We ran r²SCAN+rVV10 with HSE06 band edges on D8m W$_{5}$Si$_{3}$ (100) on orthorhombic AlGaN$_{2}$ (010) [wurtzite (10-10)] (remark: this method failed a lab check: a barrier's change between two metals on one substrate) and found that its n-type SBH is 1.69 eV and its p-type SBH is 2.70 eV. We ran HSE06 + spin-orbit coupling on the interface of AlGaN (Al content 43.75%) with AlGaN (Al content 87.5%) on a (0001) AlN substrate (remark: this method failed a lab check: barrier for holes) and found that its valence band lineup (Al$_{0.4375}$Ga$_{0.5625}$N measured from Al$_{0.875}$Ga$_{0.125}$N) is 0.430 eV. When the cubic ScNiSb (110)/rhombohedral LaAlO$_{3}$ (11-20) interface is calculated with r²SCAN+rVV10, the W$_{sep}$ is 1.67 J m⁻², the closest atomic contact across the interface is 2.01 Å and the interface dipole potential is 1.15 eV. When a-Ca$_{0.6}$Ti$_{0.4}$O$_{1.4}$ on top of 4H-SiC is calculated with r2SCAN meta-GGA (remark: a learned potential made the glass), the insulator mass density ρ is 3.073 g cm⁻³ and the insulator ε$_{∞}$ is 3.454. We ran r²SCAN+rVV10 on the tetragonal ZnSnP$_{2}$ (110)/tetragonal AgInS$_{2}$ (110) interface (remark: not checked against measurements) and found that its valence band lineup (ZnSnP$_{2}$ measured from AgInS$_{2}$) is 0.36 eV and its conduction band lineup (ZnSnP$_{2}$ measured from AgInS$_{2}$) is 0.86 eV. When the hexagonal Tc (10-10)/orthorhombic YGe (001) interface is calculated with r²SCAN+rVV10, the W$_{sep}$ is 2.94 J m⁻², the closest atomic contact across the interface is 2.57 Å and the ΔΦ (Tc relative to YGe) is 1.36 eV. When Y5Si3 on CdS(10-10) is calculated with r2SCAN meta-GGA, the interfacial energy σ is -2.21 J m⁻². When Al substituting for Si at the TiSi(111)/Si(001) interface (1.12×10¹⁴ per cm²) is calculated with r2SCAN meta-GGA (remark: an idealized interface; this method failed its lab check), the Φ$_{Bn}$ is 0.41 eV and the φ$_{B}$,p is 0.37 eV. When the Pu2C3-type Y$_{2}$C$_{3}$ (110)/cubic antiperovskite Ca$_{3}$PN (110) interface is calculated with r²SCAN+rVV10 (remark: this method failed a lab check: work of separation), the W$_{sep}$ is 2.18 J m⁻². We ran r2SCAN meta-GGA on the HfW$_{2}$/3C-SiC (110) contact and found that its interfacial energy σ is 1.82 J m⁻². When the interface of BiScO$_{3}$ with PbHfO$_{3}$ on a (001) PbHfO$_{3}$ substrate is calculated with a dielectric-dependent hybrid + spin-orbit coupling, the valence band lineup (BiScO$_{3}$ measured from PbHfO$_{3}$) is -0.185 eV, the computed band gap E$_{g}$ of BiScO$_{3}$ is 3.428 eV and the computed band gap E$_{g}$ of PbHfO$_{3}$ is 3.484 eV. We ran HSE06 with r²SCAN's spin-orbit shift on the 2D heterostructure GaS/SnS and found that its computed band gap E$_{g}$ of SnS is 2.126 eV and its computed band gap E$_{g}$ of GaS is 3.297 eV. When the interface of In$_{0.75}$Ga$_{0.25}$As$_{0.8125}$Sb$_{0.1875}$ with InAsSb (Sb content 6.25%) on a (110) GaSb substrate is calculated with HSE06 + spin-orbit coupling, the conduction band lineup (InAs$_{0.9375}$Sb$_{0.0625}$ measured from In$_{0.75}$Ga$_{0.25}$As$_{0.8125}$Sb$_{0.1875}$) is -0.032 eV, the valence band lineup (In$_{0.75}$Ga$_{0.25}$As$_{0.8125}$Sb$_{0.1875}$ measured from InAs$_{0.9375}$Sb$_{0.0625}$) is 0.149 eV, the computed band gap E$_{g}$ of In$_{0.75}$Ga$_{0.25}$As$_{0.8125}$Sb$_{0.1875}$ is 0.093 eV and the computed band gap E$_{g}$ of InAs$_{0.9375}$Sb$_{0.0625}$ is 0.209 eV. We ran r²SCAN+rVV10 with HSE06 band edges on the rhombohedral RbTbS$_{2}$ (0001)/orthorhombic SrCaGe (001) interface (remark: 4f levels left out) and found that its valence band lineup (RbTbS$_{2}$ measured from SrCaGe) is -2.99 eV and its conduction band lineup (RbTbS$_{2}$ measured from SrCaGe) is -0.72 eV. We ran r²SCAN+rVV10 on the orthorhombic CaTiO$_{3}$ (100)/cubic BaZrO$_{3}$ (110) interface and found that its W$_{sep}$ is 1.61 J m⁻², its closest atomic contact across the interface is 1.92 Å and its interface dipole potential is 1.12 eV. We ran r²SCAN+rVV10 on the cubic LaPb$_{3}$ (110)/cubic SrTiO$_{3}$ (110) interface (remark: this method failed a lab check: work of separation) and found that its W$_{sep}$ is 1.27 J m⁻². We ran r²SCAN+rVV10 with HSE06 band edges on the Ni (100)–MoSSe monolayer (S side down) interface (remark: this method failed a lab check: a barrier's change between two contacts, against spectra) and found that its n-type SBH is 0.676 eV and its p-type SBH is 1.271 eV. We ran r²SCAN with HSE06 band edges on a crystalline Cr$_{3}$Ir electrode on a-Al$_{2}$O$_{3}$, with 2 interfacial O atoms per nm² (remark: a learned potential made the glass; doubtful) and found that its p-type SBH is 3.736 eV. When the rhombohedral LiPb (10-11)/monoclinic As$_{2}$Te$_{3}$ (201) interface is calculated with r²SCAN+rVV10 (remark: this method failed a lab check: work of separation), the W$_{sep}$ is 0.82 J m⁻². When the interface of CdMgTe (Cd content 62.5%) with CdMgTe (Cd content 25%) on a (001) CdS$_{0.0625}$Te$_{0.9375}$ substrate is calculated with HSE06 + spin-orbit coupling, the conduction band lineup (Cd$_{0.25}$Mg$_{0.75}$Te measured from Cd$_{0.625}$Mg$_{0.375}$Te) is 0.353 eV, the valence band lineup (Cd$_{0.625}$Mg$_{0.375}$Te measured from Cd$_{0.25}$Mg$_{0.75}$Te) is 0.260 eV, the computed band gap E$_{g}$ of Cd$_{0.625}$Mg$_{0.375}$Te is 1.855 eV and the computed band gap E$_{g}$ of Cd$_{0.25}$Mg$_{0.75}$Te is 2.468 eV. When R-3m CaCN2(01-12) on Pn-3m SiC2N4(110) is calculated with r²SCAN+rVV10 with HSE06 band edges, the valence band lineup (CaCN$_{2}$ measured from SiC$_{2}$N$_{4}$) is 0.99 eV and the conduction band lineup (CaCN$_{2}$ measured from SiC$_{2}$N$_{4}$) is 0.28 eV. When Ru2Si on Si(110), with segregated Sc is calculated with r2SCAN meta-GGA, the interfacial energy σ is -0.86 J m⁻². We ran r²SCAN+rVV10 on the hexagonal ZnO (10-10)/tetragonal SnO$_{2}$ (110) interface and found that its W$_{sep}$ is 1.40 J m⁻², its closest atomic contact across the interface is 1.87 Å and its interface dipole potential is -1.29 eV. We ran r²SCAN+rVV10 on the B3 BeTe (110)/orthorhombic BaMgF$_{4}$ (010) interface and found that its W$_{sep}$ is 0.79 J m⁻², its closest atomic contact across the interface is 1.62 Å and its interface dipole potential is 1.87 eV. We ran r²SCAN+rVV10 on the cubic PtSn$_{2}$ (110)/delafossite PtCoO$_{2}$ (01-12) interface and found that its W$_{sep}$ is 1.61 J m⁻², its closest atomic contact across the interface is 2.14 Å and its ΔΦ (PtSn$_{2}$ relative to PtCoO$_{2}$) is -0.41 eV. We ran r2SCAN meta-GGA on a Fe$_{3}$Bi electrode on a-Al$_{2}$O$_{3}$ (remark: a learned potential made the glass) and found that its Φ$_{m}$ of the separated electrode is 4.129 eV and its rigid work of separation is 0.230 J m⁻². We ran r2SCAN meta-GGA on Ho on BP(110) and found that its interfacial energy σ is -1.99 J m⁻². We ran r²SCAN with HSE06 band edges on the Ta$_{2}$Co/GaN (0001) contact (remark: this method failed its lab check) and found that its n-type SBH is 0.40 eV and its p-type SBH is 2.75 eV. We ran r²SCAN+rVV10 on Fm-3m YP(100) on P63/mmc BN(0001) (remark: this method failed a lab check: work of separation) and found that its W$_{sep}$ is 0.34 J m⁻². When a stack of two InSiS$_{3}$ monolayers is calculated with r²SCAN+rVV10 (remark: this method failed a lab check: work of separation), the work of separation W$_{sep}$ is 0.241 J m⁻². When the monoclinic Pd$_{5}$B$_{2}$ (100)/hexagonal TaB$_{2}$ (0001) interface is calculated with r²SCAN+rVV10, the W$_{sep}$ is 4.56 J m⁻², the closest atomic contact across the interface is 2.30 Å and the ΔΦ (Pd$_{5}$B$_{2}$ relative to TaB$_{2}$) is -0.07 eV. We ran r²SCAN+rVV10 with HSE06 band edges on L12 ScRh$_{3}$ (110) on orthorhombic Sn$_{2}$S$_{3}$ (101) (remark: this method failed a lab check: a barrier's change between two metals on one substrate) and found that its n-type SBH is 0.54 eV and its p-type SBH is 0.68 eV.